{"formula": "GaPb5STe5", "sg": "P1, triclinic", "case": "close pair", "xc": "HSE06", "theoretical widest gap near the Fermi level [eV]": 0.322, "theoretical gap between filled and empty levels [eV]": 0.322}
{"formula": "Ga9NAs8", "sg": "P31m", "case": "neutral As-on-Ga antisite (site 1 of 4), 36-atom cell, from the pure elements", "xc": "HSE06", "remark": "doubtful: it includes the strain energy of another functional's geometry", "formation energy [eV]": 1.80}
{"formula": "Hf2AgCu", "sg": "P4mm", "case": "neutral B interstitial, 32-atom cell, from the pure elements", "xc": "PBEsol", "formation energy [eV]": 0.64}
{"formula": "Pb2CdTe3", "sg": "Immm", "case": "(001) surface, 13.2 Å film", "xc": "SCAN+rVV10", "ionization potential [eV]": 4.64}
{"formula": "strontium hydride iodide", "case": "Se on the I site (Se_I) in a sheet, 1 in 8", "xc": "HSE06", "remark": "doubtful", "electron affinity [eV]": 5.44}
{"formula": "Fr2RbSb", "sg": "P63/mmc, hexagonal", "xc": "HSE06", "formation energy [eV/atom]": -0.38}
{"formula": "Pd2In3", "sg": "P-3m1, trigonal", "xc": "HISS", "remark": "doubtful", "density of states within about 0.4 eV of the Fermi level [states/eV per atom]": 0.260}
{"formula": "TlCdSbBr6", "sg": "P312, trigonal", "xc": "HLE16", "mean electronic relative permittivity": 3.368, "long-wavelength refractive index (mean over directions)": 1.835}
{"formula": "BaGa2Al4", "case": "film with its surfaces parallel to the (110) planes, about 9 Å thick (on the ordered crystal's own axes), with Ge for the outermost Ga", "xc": "r2SCAN", "remark": "doubtful", "density of states within about 0.2 eV of the Fermi level [states/eV per atom]": 0.241}
{"formula": "Cd3S2Se", "sg": "P63mc, hexagonal", "xc": "r2SCAN", "volume [Å³/atom]": 26.6}
{"formula": "Mg2VI6", "sg": "P-31m, trigonal", "xc": "r2SCAN+D3(BJ)", "lattice constant a [Å]": 7.141, "lattice constant c [Å]": 6.855}
{"formula": "potassium neodymium tungstate", "sg": "C2/m, monoclinic", "case": "neutral vacant W site (Va_W) (4-fold site), 24-atom cell", "xc": "TM", "theoretical gap between filled and empty levels [eV]": 1.398}
{"formula": "LuPb2", "sg": "I4/mmm, tetragonal", "case": "(101) face, 3.6 Å film", "xc": "PBEsol", "work function [eV]": 4.03}
{"formula": "TaMoO4", "sg": "Cmmm, orthorhombic", "xc": "HSE06", "theoretical band gap [eV]": 0.00}
{"formula": "CaCu2S2", "sg": "P-3m1, trigonal", "case": "(11-20) face, 11.5 Å film", "xc": "LDA", "electron affinity [eV]": 3.26}
{"formula": "Pt3Cu2Al3", "sg": "P4mm, tetragonal", "case": "Au on the Cu site (Au_Cu) (next to 8 Al and 4 Pt), 1 in 8", "xc": "HSEsol", "density of states within about 0.4 eV of the Fermi level [states/eV per atom]": 0.277}
{"formula": "MoCo3Si5", "sg": "I-4m2, tetragonal", "case": "neutral Co self-interstitial (Co_i), 36-atom cell, from the pure elements", "xc": "HSE06", "remark": "doubtful: it includes the strain energy of another functional's geometry", "formation energy [eV]": -0.20}
{"formula": "Cu3TaSe2Te2", "sg": "Cmm2, orthorhombic", "case": "Ag on the Cu site (Ag_Cu) (site 2 of 2), 1 in 12", "xc": "HSE06", "remark": "doubtful: it includes the strain energy of another functional's geometry", "substitution energy [eV]": 0.25}
{"formula": "MnIrPtGa", "sg": "I-4m2, tetragonal", "case": "Cd on the Ga site (Cd_Ga), 1 in 8", "xc": "r2SCAN", "lattice constant a [Å]": 4.058, "lattice constant c [Å]": 6.989, "mean distance from the doped site to its 12 nearest neighbours [Å]": 2.784, "change in volume per atom [%]": 1.082}
{"formula": "Mg4Au5Al", "sg": "P4/mmm", "case": "(110) surface, 9.2 Å film", "xc": "MACE-MPA-0 (machine-learned potential)", "surface energy [J/m2]": 0.68}
{"formula": "ZnO", "sg": "Pm-3n", "case": "neutral O interstitial, 24-atom cell, Zn-rich", "xc": "HSE06", "remark": "doubtful: it includes the strain energy of another functional's geometry", "formation energy [eV]": 4.48}
{"formula": "Hf2TiV2N5", "sg": "R3m, rhombohedral", "case": "C on the N site (C_N) (site 1 of 5), 1 in 20", "xc": "PBEsol", "remark": "doubtful: the cells may be in different spin or electronic states, so their differences needn't come from the stated change", "net spin moment of the cell [μB]": 0.185}
{"formula": "Ca3Y3AgS8", "sg": "R-3m, rhombohedral", "case": "neutral vacant S site (Va_S) (6-fold site), 30-atom cell, from the pure elements", "xc": "r2SCAN+rVV10", "formation energy [eV]": 5.45}
{"formula": "LiB6C", "sg": "Amm2, orthorhombic", "xc": "PET-MAD-S 1.6 (machine-learned potential)", "volume [Å³/atom]": 7.4}
{"formula": "Ba2TaAs3", "sg": "Cmcm", "case": "(100) surface, 12.8 Å film", "xc": "HISS", "remark": "doubtful: it includes the strain energy of another functional's geometry", "surface energy [J/m2]": 0.59}
{"formula": "K2AuAgO4", "sg": "Amm2", "case": "neutral Au vacancy, 32-atom cell, from the pure elements", "xc": "r2SCAN+D3(BJ)", "remark": "doubtful: it relaxed to a cell whose proportions differ from the given one's by over 8%", "formation energy [eV]": 4.65}
{"formula": "Ti2Ru", "sg": "Cmcm, orthorhombic", "case": "(110) face, 8.9 Å film", "xc": "r2SCAN", "work function [eV]": 3.50}
{"formula": "Hf3W3C4Si2", "sg": "P3m1, trigonal", "xc": "MS-B86bl", "remark": "doubtful: it includes the strain energy of another functional's geometry", "formation energy [eV/atom]": -0.35}
{"formula": "SrLa3Au4", "sg": "P4/mmm, tetragonal", "case": "neutral vacant La site (Va_La) (site 1 of 3), 32-atom cell", "xc": "HISS", "density of states within about 0.4 eV of the Fermi level [states/eV per atom]": 0.630}
{"formula": "HoAgTe2", "sg": "P-421m, tetragonal", "case": "(100) face, 3.5 Å film", "xc": "WC", "magnetic moment [μB/atom]": 1.00}
{"formula": "Y3MnAl3Si2", "sg": "P-62m, hexagonal", "case": "(10-10) face, 17.7 Å film", "xc": "HSE03", "remark": "not the ground state; doubtful", "work function [eV]": 2.92}
{"formula": "BaCa2Mg", "sg": "P4mm", "xc": "PBEsol", "density of states within about 0.2 eV of the Fermi level [states/eV per atom]": 1.111, "mean Fermi velocity [10⁵ m/s]": 2.457}